DFT results

| formula | symmetry | case | functional | remark | result |
|---|---|---|---|---|---|
| YScAlN3 | P3m1 | -1% uniaxial strain along [0001] | LAK | - | effective mass of electrons 0.33 m₀ |
| NiPd5 | P-62m | - | SevenNet-l3i5 (machine-learned potential) | without LO-TO splitting | highest phonon wavenumber at q = 0 (without LO–TO splitting) 195 1/cm |
| IrMn3 | Pm-3m | - | optB86b-vdW | - | E_form -0.09 eV atom⁻¹ |
| In7AlP8 | R3m | - | GGA-PBEsol | - | effective mass of electrons 0.07 m₀ |